FrCsBaSrF6 (F-43m) / DFT (PBEsol) (remark: doubtful: the cell and its end members may not have kept one structure) / energy of mixing from Fr2BaSrF6 and Cs2BaSrF6 in the Fm-3m structure: 0.061 meV/atom